We ran r2SCAN on FeAs2 (space group Pnnm) (at 2 GPa) and found that its G_Hill is 130.8 GPa, its modulus of elasticity (Hill average) is 308.9 GPa, its Poisson's ratio from the Hill-averaged bulk and shear moduli is 0.180, its longitudinal sound speed in the polycrystalline material is 6.603 km s⁻¹ and its S-wave velocity of the polycrystalline material is 4.122 km s⁻¹.

We ran PET-OMat-S (machine-learned potential) on Mo3Ru2W3 (space group P-4m2, No. 115) and found that its G_Hill is 60.26 GPa, its modulus of elasticity (Hill average) is 167.9 GPa, its single-crystal elastic constant C11 is 308.0 GPa, its single-crystal elastic constant C12 is 240.2 GPa, its single-crystal elastic constant C13 is 239.5 GPa and its single-crystal elastic constant C33 is 310.7 GPa.

We ran PET-OMat-S (machine-learned potential) on AsGaHf (space group P4/nmm, No. 129) and found that its G_Hill is 31.74 GPa, its modulus of elasticity (Hill average) is 85.56 GPa, its single-crystal elastic constant C11 is 138.4 GPa, its single-crystal elastic constant C12 is 102.0 GPa, its single-crystal elastic constant C13 is 59.95 GPa and its single-crystal elastic constant C33 is 131.9 GPa.

We ran PET-OMAD-S (machine-learned potential) on KNaPRb (space group P63mc, No. 186) and found that its G_Hill is 9.45 GPa, its modulus of elasticity (Hill average) is 23.66 GPa, its single-crystal elastic constant C11 is 33.47 GPa, its single-crystal elastic constant C12 is 12.61 GPa, its single-crystal elastic constant C13 is 9.64 GPa and its single-crystal elastic constant C33 is 19.08 GPa.

We ran SevenNet-0 (machine-learned potential) on HgMg3O4 (space group P-43m, No. 215) and found that its G_Hill is 34.41 GPa, its modulus of elasticity (Hill average) is 93.19 GPa, its single-crystal elastic constant C11 is 132.6 GPa, its single-crystal elastic constant C12 is 93.49 GPa, its single-crystal elastic constant C44 is 50.22 GPa and its Poisson's ratio from the Hill-averaged bulk and shear moduli is 0.354.

When Cu4KO4Rb3 (space group Imm2, No. 44) is calculated with MACE-MPA-0 (machine-learned potential), the G_Hill is 9.37 GPa, the modulus of elasticity (Hill average) is 25.23 GPa, the max. Γ phonon freq. (computed cell) is 594.9 cm^-1, the mixing enthalpy with respect to Cmcm KCuO and Cmcm RbCuO is 3.733 meV/atom, the Poisson's ratio from the Hill-averaged bulk and shear moduli is 0.345 and the longitudinal sound speed in the polycrystalline material is 3.339 km s⁻¹.

When CdNi6Ta (space group P4/mmm, No. 123) is calculated with MACE-MPA-0 (machine-learned potential), the G_Hill is 85.67 GPa, the modulus of elasticity (Hill average) is 221.4 GPa, the single-crystal elastic constant C11 is 250.9 GPa, the single-crystal elastic constant C12 is 148.1 GPa, the single-crystal elastic constant C13 is 132.2 GPa and the single-crystal elastic constant C33 is 272.1 GPa.

When CHf3N3Nb (space group Pm-3m, No. 221) is calculated with SevenNet-l3i5 (machine-learned potential), the G_Hill is 126.8 GPa, the modulus of elasticity (Hill average) is 328.9 GPa, the single-crystal elastic constant C11 is 516.2 GPa, the single-crystal elastic constant C12 is 148.2 GPa, the single-crystal elastic constant C44 is 98.37 GPa and the Poisson's ratio from the Hill-averaged bulk and shear moduli is 0.298.

We ran PET-OMat-S (machine-learned potential) on AgCd6Pt (space group Amm2, No. 38) and found that its G_Hill is 21.39 GPa, its modulus of elasticity (Hill average) is 58.20 GPa, its Poisson's ratio from the Hill-averaged bulk and shear moduli is 0.360, its longitudinal sound speed in the polycrystalline material is 3.214 km s⁻¹, its S-wave velocity of the polycrystalline material is 1.501 km s⁻¹ and its Debye characteristic temperature from elastic data is 181.3 K.

When LaS3Se2TeTl3Y2 (space group Cm, No. 8) is calculated with MACE-MPA-0 (machine-learned potential), the G_Hill is 14.78 GPa, the modulus of elasticity (Hill average) is 38.57 GPa, the max. Γ phonon freq. (computed cell) is 223.4 cm^-1, the mixing enthalpy with respect to Cm La3Tl3S3TeSe2 and Cm Y3Tl3S3TeSe2 is 3.089 meV/atom, the Poisson's ratio from the Hill-averaged bulk and shear moduli is 0.304 and the longitudinal sound speed in the polycrystalline material is 2.970 km s⁻¹.

We ran PET-OMAD-S (machine-learned potential) on CdCsNaSe2 (space group I-4m2, No. 119) and found that its G_Hill is 11.98 GPa, its modulus of elasticity (Hill average) is 30.16 GPa, its single-crystal elastic constant C11 is 45.61 GPa, its single-crystal elastic constant C12 is 12.41 GPa, its single-crystal elastic constant C13 is 10.99 GPa and its single-crystal elastic constant C33 is 30.85 GPa.

We ran SevenNet-0 (machine-learned potential) on AuInNiPd (space group Pmmm, No. 47) (remark: doubtful: it relaxed to a cell whose proportions differ from the given one's by over 8%) and found that its G_Hill is 23.07 GPa, its modulus of elasticity (Hill average) is 65.33 GPa, its Poisson's ratio from the Hill-averaged bulk and shear moduli is 0.416, its longitudinal sound speed in the polycrystalline material is 3.613 km s⁻¹, its S-wave velocity of the polycrystalline material is 1.369 km s⁻¹ and its Debye characteristic temperature from elastic data is 183.2 K.